With HSE06 on r2SCAN geometries, we obtain for a Ga atom (bonded to 4 O at 1.85 to 1.88 Å) (the higher in coupling of 2 such) in low-density non-crystalline InGaZnO4 (mass density 4.75 g/cm³) (pristine, quenched model 6) (remark: such values missed their lab check; a learned potential made the glass) a C_Q(⁷¹Ga) of 20.3 MHz.
Calculations on the oxidative addition reaction Rh(acac)(g) + SiH2Cl2(g) → Rh(SiH2Cl)(acac)Cl(g) (acac: acetylacetonate) with PBE0-D3(BJ)//ωB97X-D3(BJ) (remark: the same calculation in ωB97M-V missed its lab check on activation energies; a ground state's spin is unsure) yield an activation enthalpy at 298 K relative to the separated reactants on the triplet surface of -79.4 kJ mol⁻¹.
With RPBE//rev-vdW-DF2, we obtain for the CH2 adsorbate on Cu(111) (remark: the same calculation in rev-vdW-DF2 missed its lab check) a formation energy ΔEf with respect to gaseous CH4 and H2 of 2.28 eV.
With HSE06 (relaxed in HSE06), we obtain for interstitial fluorine in amorphous indium gallium zinc oxide (In:Ga:Zn = 1:2:1) (fluoride site at q = -1, F–Ga bond lengths 1.89 and 2.21 Å, Fermi level at the CBM, referenced to ½F2) (remark: a learned potential made the glass; not checked against measurements; one site in one model) a charged-state formation energy (q = -1) of -3.49 eV.
With r2SCAN-D4//ωB97X-D3(BJ), we obtain for the electron-impact fragmentation of GeH2F gas into the cation GeHF⁺ and the atomic anion H⁻ (remark: not checked against measurements) a 0 K thermochemical limit for the reaction of 10.92 eV.
Calculations on the reaction N-H* + HfCl4 → N-HfCl3* + HCl at a full inhibitor layer of benzenethiol (bound by PhSH + NH2* → C6H5S* + NH3; 3.4 per nm²) on amorphous Si3N4 with 4.3 NH2 and 4.3 NH per nm² (1.16 nm² cell, gas at 10 Pa) with transition-state theory on ωB97M-V//r2SCAN+rVV10 (remark: not checked against measurements; its edge-sharing tetrahedra may be unusually reactive; one patch of a glass that a learned potential made; the slab has a lower form; with estimated vibrations) yield a log10 of the net turnover frequency in s⁻¹ at 150 °C, neglecting competing reactions of -16.8, a log10 of the net turnover frequency in s⁻¹ at 250 °C, neglecting competing reactions of -14.0 and a log10 of the net turnover frequency in s⁻¹ at 350 °C, neglecting competing reactions of -12.0.
Calculations on the C–vacancy complex in hexagonal Ru [P6_3/mmc] (carbon with 5 Ru in its first coordination shell) with RPBE on rescaled r2SCAN geometries (remark: not checked against measurements) yield an interstitial C–vacancy binding energy without zero-point correction (positive = attractive) of 0.83 eV and a zero-point-corrected vacancy binding energy E_bind of interstitial C (ZPE from r2SCAN, positive when binding is favorable) of 0.85 eV.
With GGA-PBEsol, we obtain for the band of the O-H stretch of weakly hydrogen-bonded OH bonded to Si (one mode per cell) on α-cristobalite SiO2(101) surface with 2.4 trimethylsiloxy and 2.4 OH groups per nm² (1.6 nm² surface cell) (remark: such values missed their lab check in r2SCAN+rVV10; one of several forms of this termination) a harmonic normal-mode frequency of 3683 cm^-1.